We ran DFT-PBEsol on monoclinic ZrMo₃Hf₂Ta₂C₄N₄ [C2/m] (remark: doubtful: the cell and its end members may not have kept one structure) and found that its energy of mixing from Zr2HfTaC2N2 and Mo2HfTaC2N2 in the C2/m structure is 0.312 meV/atom.
We ran DFT-r2SCAN on Cs3Ag3AsP [R3m] and found that its energy of formation is -0.43 eV per atom.
When a (100) slab of orthorhombic barium sulphate (BaSO₄) [Pnma] (4.4 Å slab) is calculated with HSE12+SOC (remark: doubtful: it includes the strain energy of another functional's geometry), the surface energy is 0.37 J/m².
When the (001) surface of Zr2InN [Cmcm] (6.9 Å film) is calculated with DFT-PBEsol, the work function is 3.53 eV.